DFT results

Task: estimate the optB88-vdW result for the (112̄0) surface plane of CoW (space group R3̄m) (5.4 Å film).
Answer: density of states N(E) averaged over approximately EF ± 0.2 eV 1.332 states/eV per atom, spin polarization near the Fermi level -17.76 % and maximum site-projected spin moment 0.709 μ_B

Task: estimate the TM result for IrNdP (space group I4₁md).
Answer: density of states N(E) averaged over approximately EF ± 0.2 eV 0.797 states/eV per atom, spin polarization near the Fermi level 31.87 % and maximum site-projected spin moment 2.922 μ_B

Task: estimate the PBEsol result for a film with its surfaces parallel to the (112̄0) planes of SnYbZn (about 9 Å thick, with Pb for the outermost Sn) (remark: doubtful).
Answer: density of states N(E) averaged over approximately EF ± 0.2 eV 2.210 states/eV per atom

Task: estimate the r2SCAN result for a film with its surfaces parallel to the (100) planes of Al₂Au₂Zr (about 8 Å thick, with Sn for the outermost Al).
Answer: density of states N(E) averaged over approximately EF ± 0.2 eV 0.505 states/eV per atom

Task: estimate the HSE06 result for the (010) surface of Rh3CuZn2 (space group Cmmm) (6.3 Å film).
Answer: density of states N(E) averaged over approximately EF ± 0.2 eV 0.481 states/eV per atom

Q: What does HSE06 give for the (0 0 1) surface plane of Ni₃V₂ (space group Cmcm) (8.2 Å film)?
A: The density of states N(E) averaged over approximately EF ± 0.2 eV is 0.392 states/eV per atom, the spin polarization near the Fermi level is 0.61 % and the maximum site-projected spin moment is 1.960 μ_B.

Task: estimate the r2SCAN result for Sc4PdNi3 (space group R-3m).
Answer: density of states N(E) averaged over approximately EF ± 0.2 eV 0.658 states/eV per atom

Q: What does r2SCAN give for C₂HfN₃Ti₄ (space group C2/m)?
A: The density of states N(E) averaged over approximately EF ± 0.2 eV is 0.320 states/eV per atom.

Q: What does LDA give for a (100) film of NbNiAs (about 9 Å thick)?
A: The density of states N(E) averaged over approximately EF ± 0.2 eV is 0.718 states/eV per atom.

Q: What does PBEsol give for the (0 1 0) surface plane of Mo₂RuV₃ (space group Cmmm) (19.2 Å film)?
A: The density of states N(E) averaged over approximately EF ± 0.2 eV is 0.717 states/eV per atom.

Task: estimate the r2SCAN result for the (110) surface of Ti3Fe4Ga (space group P4/mmm) (8.2 Å film) (remark: doubtful).
Answer: density of states N(E) averaged over approximately EF ± 0.2 eV 0.734 states/eV per atom, spin polarization near the Fermi level -32.07 % and maximum site-projected spin moment 2.238 μ_B

Q: What does PBEsol give for the (1 0 0) surface plane of O₄Sr₂Ta (space group I4/mmm) (6.0 Å film)?
A: The density of states N(E) averaged over approximately EF ± 0.2 eV is 0.350 states/eV per atom.

Q: What does r2SCAN give for the (0 1 0) surface plane of Al₄HfNi₂Y (space group Amm2) (8.1 Å film)?
A: The density of states N(E) averaged over approximately EF ± 0.2 eV is 0.522 states/eV per atom.

Task: estimate the HISS result for the (100) surface of Fe2Co3Ni4 (space group C2/m) (10.0 Å film) (remark: doubtful: the run may have ended in a false, metastable or unconverged electronic or spin state).
Answer: density of states N(E) averaged over approximately EF ± 0.2 eV 0.175 states/eV per atom, spin polarization near the Fermi level 23.86 % and maximum site-projected spin moment 3.347 μ_B

Task: estimate the PBEsol result for the (1 1 0) surface plane of FePd₂Zn (space group P4/mmm) (7.8 Å film).
Answer: density of states N(E) averaged over approximately EF ± 0.2 eV 0.656 states/eV per atom, spin polarization near the Fermi level -58.18 % and maximum site-projected spin moment 3.165 μ_B

Q: What does WC give for a film with its surfaces parallel to the (112̄0) planes of Al₆Cu₃Ir (about 8 Å thick, with Ga for the outermost Al)?
A: The density of states N(E) averaged over approximately EF ± 0.2 eV is 0.273 states/eV per atom.

Task: estimate the HISS result for the (101̄0) surface plane of In₃NiRh₂Y₃ (space group P6̄2m) (6.4 Å film).
Answer: density of states N(E) averaged over approximately EF ± 0.2 eV 0.461 states/eV per atom

Q: What does PBEsol give for the (112̄0) surface plane of Ba₂CuZn (space group R3m) (4.5 Å film)?
A: The density of states N(E) averaged over approximately EF ± 0.2 eV is 0.953 states/eV per atom.

Task: estimate the MS-B86bl result for the (112̄0) surface plane of Al₃Cu (space group R3̄m) (7.0 Å film).
Answer: density of states N(E) averaged over approximately EF ± 0.2 eV 0.321 states/eV per atom

Task: estimate the PBEsol result for the (100) surface of Ti6IrCo (space group I4/mmm) (10.6 Å film).
Answer: density of states N(E) averaged over approximately EF ± 0.2 eV 1.144 states/eV per atom and maximum site-projected spin moment 0.000 μ_B

Task: estimate the HSE06 result for the (1 1 1) surface plane of Co₈N (space group Fm3̄m) (12.3 Å film) (remark: doubtful: the cells may be in different spin or electronic states, so their differences needn't come from the stated change).
Answer: density of states N(E) averaged over approximately EF ± 0.2 eV 0.164 states/eV per atom, spin polarization near the Fermi level 41.85 % and maximum site-projected spin moment 2.163 μ_B

Q: What does r2SCAN give for the (0001) surface plane of Co₂Fe₂Ge (space group R3̄m) (12.4 Å film)?
A: The density of states N(E) averaged over approximately EF ± 0.2 eV is 0.425 states/eV per atom, the spin polarization near the Fermi level is -19.86 % and the maximum site-projected spin moment is 3.150 μ_B.

Task: estimate the r2SCAN result for the (1 0 0) surface plane of PdSn₄ (space group P4/nbm) (12.9 Å film).
Answer: density of states N(E) averaged over approximately EF ± 0.2 eV 0.498 states/eV per atom

Q: What does PBEsol give for the (11-20) surface of Ir3Si2 (space group P-3m1) (6.0 Å film)?
A: The density of states N(E) averaged over approximately EF ± 0.2 eV is 0.613 states/eV per atom.